DFT results

## ScAl3 (Pm-3m, No. 221), randomly distributed Sc_Al substitutional defects, c = 12.0/100 per lattice site, or 16% relative to Al sites only
DFT (PBEsol) results
density: 3.08 g/cc
volume dilatation referred to a perfect lattice of as many sites (uncertain by no less than 0.5 percentage points): 6.9 %

## wurtzite AlN with Mg on 4.17% of the cation sites and Ti on 4.17% of the cation sites, stress-free, one quasi-random Al44Mg2Ti2N48 cell
r²SCAN+rVV10 results
density: 3.294 g/cc
effective polar phonon frequency for E ⊥ c: 666 cm⁻¹
effective polar-mode frequency along the c-axis: 603 cm⁻¹

## monoclinic (P21/c) HfO2 with La on 6.25% of the cation sites and compensating vacancies on 1.56% of the O sites, clamped to the polar phase's (111) plane at +2% biaxial strain, in its own lowest orientation, one quasi-random Hf30La2O63 cell
r²SCAN+rVV10 results
density: 10.188 g/cc
effective polar phonon frequency: 325 cm⁻¹

## HfN (Fm-3m, No. 225), randomly distributed B_N substitutional defects, c = 2.9/100 per lattice site, or 6% relative to N sites only
DFT (PBEsol) results
density: 13.9 g/cc
volume dilatation referred to a perfect lattice of as many sites (uncertain by no less than 0.5 percentage points): 1.2 %

## wurtzite Ga0.75Sc0.25N with 4.17% B on the cation sublattice, zero external stress, random alloy modelled by one Ga34Sc12B2N48 SQS
r²SCAN+rVV10 results
density: 5.322 g/cc
effective polar phonon frequency for E ⊥ c: 547 cm⁻¹
effective polar-mode frequency along the c-axis: 476 cm⁻¹

## wurtzite AlN with Mg on 12.5% of the cation sites and Mo on 4.17% of the cation sites, stress-free, one quasi-random Al40Mg6Mo2N48 cell
r²SCAN+rVV10 results
density: 3.356 g/cc
effective polar phonon frequency for E ⊥ c: 626 cm⁻¹
effective polar-mode frequency along the c-axis: 549 cm⁻¹

## wurtzite GaN with 33.3% In on the cation sublattice, film orientation (0001), 0% biaxial strain, Ga32In16N48 simulation cell, one quasi-random structure
r²SCAN+rVV10 results
density: 6.520 g/cc
effective polar phonon frequency for E ⊥ c: 517 cm⁻¹
effective polar-mode frequency along the c-axis: 494 cm⁻¹

## VSi2 in amorphous form, liquid-quenched
DFT (PBEsol) results
remark: not fully relaxed; a learned potential made the glass
density: 4.35 g/cc
volume change from the P6222 crystal with as many atoms (uncertain by 0.5 points or more): 9.3 %

## tetragonal (P42/nmc) Hf0.5Zr0.5O2 with Ce on 12.5% of the cation sites, clamped to the polar phase's (001) plane at -2% biaxial strain, in its own lowest orientation, one quasi-random Hf14Zr14Ce4O64 cell
r²SCAN+rVV10 results
density: 8.207 g/cc
effective polar phonon frequency: 194 cm⁻¹

## wurtzite GaN with Zr on 12.5% of the cation sites and compensating vacancies on 4.17% of the cation sites, stress-free, one quasi-random Ga40Zr6N48 cell
r²SCAN+rVV10 results
density: 5.906 g/cc
effective polar phonon frequency for E ⊥ c: 539 cm⁻¹
effective polar-mode frequency along the c-axis: 415 cm⁻¹

## wurtzite ZnO with 66.7% Mg on the cation sublattice, film orientation (0001), +2% biaxial strain, Mg32Zn16O48 simulation cell, one quasi-random structure
r²SCAN+rVV10 results
density: 3.798 g/cc
effective polar phonon frequency for E ⊥ c: 477 cm⁻¹
effective polar-mode frequency along the c-axis: 389 cm⁻¹

## wurtzite GaN with As on 2.08% of the anion sites, stress-free, Ga48N47As cell
r²SCAN+rVV10 results
density: 6.145 g/cc
effective polar phonon frequency for E ⊥ c: 549 cm⁻¹
effective polar-mode frequency along the c-axis: 526 cm⁻¹

## wurtzite AlN co-doped with Be (16.7% of cation sites) and Si (16.7% of cation sites), zero external stress, random alloy modelled by one Al32Be8Si8N48 SQS
r²SCAN+rVV10 results
density: 3.255 g/cc
effective polar phonon frequency for E ⊥ c: 646 cm⁻¹
effective polar-mode frequency along the c-axis: 615 cm⁻¹

## solid Sn(Me)3(OH), chain structure, space group P21, an ordered model of a disordered crystal
rev-vdW-DF2 results
density: 2.093 g/cc
lattice parameter along the unique axis: 6.654 Å
wavenumber of the lowest-lying optical phonon at the Brillouin zone center: 32 cm⁻¹

## monoclinic (P21/c) HfO2 with Al on 12.5% of the cation sites and compensating vacancies on 3.12% of the O sites, with the dopants filling adjacent cation planes in turn, normal to the polar phase's b axis, stress-free, Hf28Al4O62 cell
r²SCAN+rVV10 results
density: 9.354 g/cc
effective polar phonon frequency: 346 cm⁻¹

## polar orthorhombic (Pca21) HfO2 with Sc on 12.5% of the cation sites and compensating vacancies on 3.12% of the O sites, (001) film at -2% biaxial strain, one quasi-random Hf28Sc4O62 cell
r²SCAN+rVV10 results
density: 9.946 g/cc
effective polar phonon frequency: 321 cm⁻¹

## wurtzite AlN with Mg on 16.7% of the cation sites and Ti on 16.7% of the cation sites, (0001) film at +3% biaxial strain, one quasi-random Al32Mg8Ti8N48 cell
r²SCAN+rVV10 results
density: 3.243 g/cc
effective polar phonon frequency for E ⊥ c: 592 cm⁻¹
effective polar-mode frequency along the c-axis: 490 cm⁻¹

## t-phase HfO2 (P42/nmc) with 18.8% Dy (cation-site basis) and 4.69% compensating O vacancies (O-site basis), zero external stress, random alloy modelled by one Hf26Dy6O61 SQS
r²SCAN+rVV10 results
remark: the tetragonal cell is distorted, and is tetragonal only on average; nearer to cubic than to tetragonal
density: 10.166 g/cc
effective polar phonon frequency: 246 cm⁻¹

## tetragonal (P42/nmc) phase of Hf0.5Zr0.5O2 with cation-site Al on 12.5% of cation sites and anion-site F on 6.25% of anion sites, zero external stress, random alloy modelled by one Hf14Zr14Al4O60F4 SQS
r²SCAN+rVV10 results
remark: the tetragonal cell is distorted, and is tetragonal only on average
density: 7.725 g/cc
effective polar phonon frequency: 230 cm⁻¹

## wurtzite Al0.67Sc0.33N with 12.5% B on the cation sublattice, zero external stress, random alloy modelled by one Al26Sc16B6N48 SQS
r²SCAN+rVV10 results
density: 3.360 g/cc
effective polar phonon frequency for E ⊥ c: 597 cm⁻¹
effective polar-mode frequency along the c-axis: 426 cm⁻¹

## Sc/Nb co-substituted Pca2₁ ZrO2 (Sc on 6.25% of cation sites, Nb on 6.25% of cation sites), zero external stress, random alloy modelled by one Zr28Sc2Nb2O64 SQS
r²SCAN+rVV10 results
density: 5.946 g/cc
effective polar phonon frequency: 305 cm⁻¹

## wurtzite AlN with Sr on 8.33% of the cation sites and Ge on 8.33% of the cation sites, stress-free, one quasi-random Al40Sr4Ge4N48 cell
r²SCAN+rVV10 results
density: 3.728 g/cc
effective polar phonon frequency for E ⊥ c: 608 cm⁻¹
effective polar-mode frequency along the c-axis: 517 cm⁻¹

## Ga/Nb co-substituted Pca2₁ Hf0.5Zr0.5O2 (Ga on 12.5% of cation sites, Nb on 12.5% of cation sites), zero external stress, random alloy modelled by one Hf12Zr12Ga4Nb4O64 SQS
r²SCAN+rVV10 results
density: 7.723 g/cc
effective polar phonon frequency: 285 cm⁻¹

## amorphous Ta4N5
r2SCAN meta-GGA results
remark: not checked against measurements; a learned potential made the glass
density: 12.26 g/cm³
rough bulk modulus: 240 GPa